First-principles data

At the r2SCAN with half a core hole level, an O atom (neighbours In at 2.11 Å (which has 5 O), In at 2.26 Å (5 O), In at 2.26 Å (5 O), In at 2.62 Å (6 O); 2.75 Å from the defect) at an O vacancy (charge 0; the missing O was bonded to 3 In; nearest metals In at 1.5 Å, In at 2.0 Å, In at 2.3 Å, In at 3.4 Å and In at 3.6 Å) in amorphous In2O3 (remark: such values missed their lab check; a learned potential made the glass; it may ionize in a larger cell) shows a shift of the onset of the O K-edge absorption (relative to the same atom without the defect) of -0.23 eV and a shift of the centroid of the O K-edge absorption (relative to the same atom without the defect) of -0.08 eV.